First-principles data

According to DFT-r2SCAN, Mn<sub>2</sub>Pt<sub>5</sub>Ge (Pbam, #55) has a sizes of spin moments (with spin-orbit coupling, Mn) of 4.13 μB. At the DFT-r2SCAN level, Sr<sub>4</sub>IrAu (P4/mmm, #123) shows a states at the Fermi level per eV per atom of its element (Sr 4d) of 0.12, a states at the Fermi level per eV per atom of its element (Ir 5d) of 0.058 and a states at the Fermi level per eV per atom of its element (Au 5d) of 0.006. At the DFT-r2SCAN level, La2Mg6Si3 (P-62m) shows an electrons per atom (filled shells, La 5d) of 2.5, a band centre from the Fermi level (filled shells, La 5d) of -2.09 eV, an electrons per atom (filled shells, La 4f) of 0.2, a band centre from the Fermi level (filled shells, La 4f) of -1.47 eV, an electrons per atom (filled shells, Si 3p) of 3.9 and a band centre from the Fermi level (filled shells, Si 3p) of -2.36 eV. According to DFT-r2SCAN, Sc<sub>4</sub>RhPt<sub>2</sub>Ag (R-3m, #166) has a bulk modulus of 133 GPa. At the r2SCAN+rVV10 shifted to the HSE06 gap level, C<sub>7</sub>H<sub>13</sub>NO<sub>2</sub> (P-1, #2) shows a refractive index at long wavelengths of 1.61, an electronic permittivity of 2.61, a refractive index at 589 nm of 1.63, a birefringence at long wavelengths of 0.089, a birefringence at 589 nm of 0.095 and a Abbe number of 68. At the r2SCAN+rVV10 level, TlTcH<sub>2</sub>Br<sub>8</sub> (C2/m, #12) shows a distance to the next valence band of its spin of 0.13 eV. At the DFT-r2SCAN level, CaRh2As2 (I4/mmm) shows a mean interband ε2 from 800 to 2500 nm of 31. At the DFT-r2SCAN level, LaRh<sub>2</sub>Al<sub>9</sub> (P6/mmm, #191) shows an interband ε2 (3 eV) of 17 and an interband ε2 (5 eV) of 6.6. According to DFT-r2SCAN, Nb<sub>2</sub>Ni<sub>3</sub>Ga (P6<sub>3</sub>/mmc, #194) has a colour CIELAB (L*) of 82, a colour CIELAB (a*) of 0.00, a colour CIELAB (b*) of 1 and a colour CIELAB (C*) of 1. According to DFT-r2SCAN, LaIrPdP<sub>2</sub> (P4/nmm, #129) has an interband ε2 (0.5 eV) of 40, an interband ε2 (0.75 eV) of 32, an interband ε2 (1 eV) of 19, an interband ε2 (1.25 eV) of 17, an interband ε2 (1.5 eV) of 14 and an interband ε2 (2 eV) of 9.4. According to DFT-HSE06, C<sub>12</sub>H<sub>9</sub>Cl<sub>2</sub>CuN<sub>3</sub>S (Cc, #9) has a sizes of the largest moments within atomic spheres (Cu) of 0.68 μB. According to r2SCAN+rVV10, C9H18N2O3S (P-1) has an electron mass (at 7° from b) of 1.9 m_e, an electron mass (at 13° from the normal to the bc plane) of 3.7 m_e and an electron mass (at 3° from the normal to the ab plane) of 9.5 m_e.